First-principles data

We ran PET-MAD-S 1.6 (machine-learned potential) on ordered Sn0.375Ge0.625 in Cm and found that its average volume per atom is 28 Å3/atom.
We ran PBE on a 2D sheet of platinum ditelluride (+1.5% uniaxial strain along a shortest lattice vector) and found that its orientationally averaged effective hole mass (harmonic average) is 0.505 m₀, its ΔE vs. the undeformed cell is 1.757 meV/atom and its 2D uniaxial stress σ (positive in tension) is 0.876 N/m.
We ran SCAN on PdAu3 in Pm-3m (on the lattice of NiAu3) and found that its theoretical VBM–CBM gap is 0.0 eV.
When Zn2BiBr in R3m is calculated with PBE+D3(BJ) (remark: doubtful), the cell parameter along the c axis is 20.46 angstrom.